Calculated properties

* SmK3As2S8 [C2/c]: revTPSS a-axis length 10.499 angstrom, lattice parameter b 19.241 angstrom, lattice constant c 9.065 angstrom, lattice parameter β 117.88 degrees